According to G0W0@r2SCAN, AgInGeSe₄ in I-4, #82 has an electron complexity factor (G0W0) of 0.9, a smallest principal electron effective mass (G₀W₀) of 0.17 m₀, a m_e* (G0W0, heaviest direction) of 0.18 m₀, an assured electron complexity factor (G0W0) of 0.9 and an assured conduction-band density of states effective mass in the G0W0 approximation of 0.16 m₀.